Calculated properties

* ThNaCsCl$_{6}$ (P$\bar{3}$1c, No. 163): r2SCAN+rVV10 ΔE$_{f}$ -2.4 eV/atom